First-principles data

Calculations on gaseous RuF(CO)3 (name: tricarbonylfluororuthenium) with binary-encounter-Bethe (BEB) theory on Hartree-Fock orbitals with an ωB97M-V threshold (remark: not checked against measurements; Hartree-Fock's electronic state may differ from DFT's) yield a total electron-impact ionization cross section at 10 eV of 0.0397 Å², a total electron-impact ionization cross section at 12 eV of 0.232 Å², a total electron-impact ionization cross section at 15 eV of 0.951 Å², a total electron-impact ionization cross section at 20 eV of 2.74 Å², a total electron-impact ionization cross section at 30 eV of 6.80 Å² and a total electron-impact ionization cross section at 50 eV of 10.9 Å².
With binary-encounter-Bethe (BEB) theory on Hartree-Fock orbitals with an ωB97M-V threshold, we obtain for gaseous HCO (name: formyl radical) (remark: not checked against measurements) a total electron-impact ionization cross section at 10 eV of 0.0305 Å², a total electron-impact ionization cross section at 12 eV of 0.149 Å², a total electron-impact ionization cross section at 15 eV of 0.322 Å², a total electron-impact ionization cross section at 20 eV of 0.821 Å², a total electron-impact ionization cross section at 30 eV of 1.87 Å² and a total electron-impact ionization cross section at 50 eV of 2.91 Å².
Calculations on gaseous MnO (name: manganese monoxide) with binary-encounter-Bethe (BEB) theory on Hartree-Fock orbitals with an ωB97M-V threshold (remark: not checked against measurements; its ionization threshold is unsure; Hartree-Fock's electronic state may differ from DFT's) yield a total electron-impact ionization cross section at 10 eV of 0.196 Å², a total electron-impact ionization cross section at 12 eV of 0.501 Å², a total electron-impact ionization cross section at 15 eV of 1.06 Å², a total electron-impact ionization cross section at 20 eV of 1.98 Å², a total electron-impact ionization cross section at 30 eV of 3.24 Å² and a total electron-impact ionization cross section at 50 eV of 4.28 Å².
Calculations on gaseous La(SMe)3 (name: tris(methanethiolato)lanthanum) with binary-encounter-Bethe (BEB) theory on Hartree-Fock orbitals with an ωB97M-V threshold (remark: not checked against measurements; Hartree-Fock's electronic state may differ from DFT's) yield a total electron-impact ionization cross section at 10 eV of 0.616 Å², a total electron-impact ionization cross section at 12 eV of 2.98 Å², a total electron-impact ionization cross section at 15 eV of 6.50 Å², a total electron-impact ionization cross section at 20 eV of 12.2 Å², a total electron-impact ionization cross section at 30 eV of 19.4 Å² and a total electron-impact ionization cross section at 50 eV of 24.8 Å².
With binary-encounter-Bethe (BEB) theory on Hartree-Fock orbitals with an ωB97M-V threshold, we obtain for gaseous Ti(SiH3)Cl3 (name: trichloro(silyl)titanium) (remark: not checked against measurements; Hartree-Fock's electronic state may differ from DFT's) a total electron-impact ionization cross section at 10 eV of 0.0245 Å², a total electron-impact ionization cross section at 12 eV of 0.259 Å², a total electron-impact ionization cross section at 15 eV of 1.63 Å², a total electron-impact ionization cross section at 20 eV of 5.80 Å², a total electron-impact ionization cross section at 30 eV of 11.2 Å² and a total electron-impact ionization cross section at 50 eV of 15.4 Å².
Calculations on gaseous CBrI (name: bromoiodomethylene) with binary-encounter-Bethe (BEB) theory on Hartree-Fock orbitals with an ωB97M-V threshold (remark: not checked against measurements) yield a total electron-impact ionization cross section at 10 eV of 0.168 Å², a total electron-impact ionization cross section at 12 eV of 0.969 Å², a total electron-impact ionization cross section at 15 eV of 2.66 Å², a total electron-impact ionization cross section at 20 eV of 5.40 Å², a total electron-impact ionization cross section at 30 eV of 8.60 Å² and a total electron-impact ionization cross section at 50 eV of 10.7 Å².
With binary-encounter-Bethe (BEB) theory on Hartree-Fock orbitals with an ωB97M-V threshold, we obtain for gaseous BMe3(NH3) (name: amminetrimethylboron) (remark: not checked against measurements) a total electron-impact ionization cross section at 10 eV of 0.117 Å², a total electron-impact ionization cross section at 12 eV of 0.718 Å², a total electron-impact ionization cross section at 15 eV of 2.18 Å², a total electron-impact ionization cross section at 20 eV of 5.48 Å², a total electron-impact ionization cross section at 30 eV of 10.3 Å² and a total electron-impact ionization cross section at 50 eV of 14.1 Å².
With binary-encounter-Bethe (BEB) theory on Hartree-Fock orbitals with an ωB97M-V threshold, we obtain for gaseous ZnMe(StBu) (name: (tert-butanethiolato)(methyl)zinc) (remark: not checked against measurements) a total electron-impact ionization cross section at 10 eV of 0.395 Å², a total electron-impact ionization cross section at 12 eV of 1.26 Å², a total electron-impact ionization cross section at 15 eV of 3.21 Å², a total electron-impact ionization cross section at 20 eV of 7.63 Å², a total electron-impact ionization cross section at 30 eV of 13.9 Å² and a total electron-impact ionization cross section at 50 eV of 19.0 Å².
Calculations on gaseous Co(SiH3)(CO) (name: carbonyl(silyl)cobalt) with binary-encounter-Bethe (BEB) theory on Hartree-Fock orbitals with an ωB97M-V threshold (remark: not checked against measurements; its ionization threshold is unsure; Hartree-Fock's electronic state may differ from DFT's) yield a total electron-impact ionization cross section at 10 eV of 0.387 Å², a total electron-impact ionization cross section at 12 eV of 1.03 Å², a total electron-impact ionization cross section at 15 eV of 2.50 Å², a total electron-impact ionization cross section at 20 eV of 4.62 Å², a total electron-impact ionization cross section at 30 eV of 7.77 Å² and a total electron-impact ionization cross section at 50 eV of 10.1 Å².
Calculations on gaseous MnH(CO)5 (name: pentacarbonylhydridomanganese) with binary-encounter-Bethe (BEB) theory on Hartree-Fock orbitals with an ωB97M-V threshold (remark: not checked against measurements; its ionization threshold is unsure; Hartree-Fock's electronic state may differ from DFT's) yield a total electron-impact ionization cross section at 10 eV of 0.242 Å², a total electron-impact ionization cross section at 12 eV of 0.685 Å², a total electron-impact ionization cross section at 15 eV of 1.49 Å², a total electron-impact ionization cross section at 20 eV of 3.37 Å², a total electron-impact ionization cross section at 30 eV of 8.34 Å² and a total electron-impact ionization cross section at 50 eV of 13.5 Å².
Calculations on gaseous Co(SiCl3)(CO)2 (name: dicarbonyl(trichlorosilyl)cobalt) with binary-encounter-Bethe (BEB) theory on Hartree-Fock orbitals with an ωB97M-V threshold (remark: not checked against measurements; its ionization threshold is unsure; Hartree-Fock's electronic state may differ from DFT's; a ground state's spin is unsure) yield a total electron-impact ionization cross section at 10 eV of 0.255 Å², a total electron-impact ionization cross section at 12 eV of 0.665 Å², a total electron-impact ionization cross section at 15 eV of 2.26 Å², a total electron-impact ionization cross section at 20 eV of 5.73 Å², a total electron-impact ionization cross section at 30 eV of 11.5 Å² and a total electron-impact ionization cross section at 50 eV of 16.9 Å².
With binary-encounter-Bethe (BEB) theory on Hartree-Fock orbitals with an ωB97M-V threshold, we obtain for gaseous Si(NMe2)(OEt) (name: (dimethylamido)(ethoxo)silicon) (remark: not checked against measurements) a total electron-impact ionization cross section at 10 eV of 0.363 Å², a total electron-impact ionization cross section at 12 eV of 1.08 Å², a total electron-impact ionization cross section at 15 eV of 2.50 Å², a total electron-impact ionization cross section at 20 eV of 6.08 Å², a total electron-impact ionization cross section at 30 eV of 11.6 Å² and a total electron-impact ionization cross section at 50 eV of 16.4 Å².
Calculations on gaseous InO2 (name: indium dioxide) with binary-encounter-Bethe (BEB) theory on Hartree-Fock orbitals with an ωB97M-V threshold (remark: not checked against measurements) yield a total electron-impact ionization cross section at 10 eV of 0.0193 Å², a total electron-impact ionization cross section at 12 eV of 0.198 Å², a total electron-impact ionization cross section at 15 eV of 0.821 Å², a total electron-impact ionization cross section at 20 eV of 2.05 Å², a total electron-impact ionization cross section at 30 eV of 3.77 Å² and a total electron-impact ionization cross section at 50 eV of 5.69 Å².
Calculations on gaseous Sr(OH)2 (name: dihydroxostrontium) with binary-encounter-Bethe (BEB) theory on Hartree-Fock orbitals with an ωB97M-V threshold (remark: not checked against measurements) yield a total electron-impact ionization cross section at 10 eV of 0.118 Å², a total electron-impact ionization cross section at 12 eV of 0.730 Å², a total electron-impact ionization cross section at 15 eV of 1.81 Å², a total electron-impact ionization cross section at 20 eV of 3.53 Å², a total electron-impact ionization cross section at 30 eV of 5.67 Å² and a total electron-impact ionization cross section at 50 eV of 7.40 Å².
With binary-encounter-Bethe (BEB) theory on Hartree-Fock orbitals with an ωB97M-V threshold, we obtain for gaseous AuI (name: gold monoiodide) (remark: not checked against measurements; its ionization threshold is unsure; Hartree-Fock's electronic state may differ from DFT's) a total electron-impact ionization cross section at 10 eV of 0.530 Å², a total electron-impact ionization cross section at 12 eV of 1.78 Å², a total electron-impact ionization cross section at 15 eV of 3.59 Å², a total electron-impact ionization cross section at 20 eV of 6.36 Å², a total electron-impact ionization cross section at 30 eV of 9.49 Å² and a total electron-impact ionization cross section at 50 eV of 11.4 Å².
With binary-encounter-Bethe (BEB) theory on Hartree-Fock orbitals with an ωB97M-V threshold, we obtain for gaseous CuCl(C2Me2) (name: (2-butyne)chlorocopper) (remark: not checked against measurements; its ionization threshold is unsure; Hartree-Fock's electronic state may differ from DFT's) a total electron-impact ionization cross section at 10 eV of 0.305 Å², a total electron-impact ionization cross section at 12 eV of 1.05 Å², a total electron-impact ionization cross section at 15 eV of 2.48 Å², a total electron-impact ionization cross section at 20 eV of 5.14 Å², a total electron-impact ionization cross section at 30 eV of 9.53 Å² and a total electron-impact ionization cross section at 50 eV of 13.6 Å².